bare W(110), H2 adsorbed on a full inhibitor layer of butanal (bound by butanal → C4H7O* + ½ H2; 4.0 per nm²), 1.48 nm² cell / r2SCAN+rVV10 / change in the cell's dipole moment on adsorption (positive if its positive end points outward) 0.01 e Å / ΔΦ -0.01 eV / ΔE_ZPE of adsorption 0.06 eV / entropy change upon adsorption within the harmonic approximation, T = 250 °C, p = 1 bar -77 J/(mol K)